Computed values

Task: estimate the r²SCAN result for AgAl5CuPt (space group P4mm) (uniaxial [001] strain of +1.5%).
Answer: mean transverse strain -0.476 %

Q: What does GFN1-xTB (tight binding) give for Al5PAs3Sb (space group Imm2) (on the lattice of Ga5PAs3Sb)?
A: The bulk modulus is 39 GPa.

Task: estimate the r²SCAN result for Ge2WZr2 (space group P4/mbm).
Answer: formation energy -0.6 eV/atom

Task: estimate the r²SCAN result for CaO5PdSr2 (space group Immm) (cell parameters taken from BaSr2PdO5).
Answer: mean distance to the nearest neighbour 2.217 Å and mean distance from the Ca site to its 10 nearest neighbours 2.901 Å

Q: What does r²SCAN give for Co2Si2U (space group P4/nmm) (remark: doubtful: the cell isn't fully relaxed)?
A: The magnetic moment is 0.3 μB/atom.

Q: What does PET-MAD-S 1.6 (machine-learned potential) give for CuGa5Ru4 (space group P4/mmm)?
A: The lowest optical phonon at the zone centre (negative if imaginary) is 57.89 cm⁻¹.

Task: estimate the r²SCAN result for Li2SeTe3V2 (space group P3m1) (external pressure of 4 GPa).
Answer: bulk modulus 72 GPa

Q: What does HSE give for CdCoF5 (space group Immm) (+2.4% shear strain between [010] and [001]) (remark: doubtful: two programs disagree under PBEsol)?
A: The magnetic moment is 0.6 μB/atom.